PET-OMat-S (machine-learned potential) gives CsAu₂PSe₄ (space group I222) (under an applied pressure of 1.5 GPa) (remark: without LO-TO splitting) a highest zone-center phonon of 408 cm-1.
rSCAN gives full-Heusler Ba₂AuSb (+3% (001) biaxial strain) a computed smallest direct gap of 1.158 eV.
MACE-MPA-0 (machine-learned potential) predicts that Ti₂Pt₂Ag₂InAl (space group P-4m2) has an elastic constant C44 of 67.38 GPa, a Poisson's ratio (Hill average) of 0.387, a longitudinal speed of sound in a polycrystal of 4.177 km/s, a transverse speed of sound in a polycrystal of 1.796 km/s and an elastic Debye temperature of 236.3 K.
B3PW91 predicts that CdHgSe₂ (space group Cm) (-1.5% (001) biaxial strain) has a computed smallest direct gap of 0.894 eV.
HSE06 gives Cd2SnGeAs4 (space group I-4) a computed band gap of 0.34 eV.
SCAN+rVV10 predicts that Pd₂AgSn₂ (space group P3m1) has a density of states within about 0.2 eV of the Fermi level of 0.294 states/eV per atom.
TASK predicts that SnPbInI₇ (space group Cm) (remark: doubtful) has a hole mass (harmonic mean over directions) of 1.234 m_e.
PBEsol0+SOC gives Cu₂ScAlS₃Se (space group P1) a computed smallest direct gap of 3.419 eV.
HSE06 predicts that NaLiAu2Pb2Te4 (space group P2) (-3% uniaxial strain along [100], other dimensions held) has a mean distance to the nearest neighbour of 2.780 Å, a shortest distance from Te to its first shell of neighbours of 2.584 Å and a longest distance from Te to its first shell of neighbours of 2.586 Å.
LDA gives VAl (space group P2₁/m) (remark: doubtful: it includes the strain energy of another functional's geometry) a formation energy of -0.22 eV/atom.
r²SCAN predicts that Zn₆S₂Te₃Se (space group P1) has a hole mass (harmonic mean over directions) of 0.324 m_e.
PET-OMAD-S (machine-learned potential) predicts that InGa2Al3As6 (space group Pmm2) has a formation energy of -0.34 eV/atom.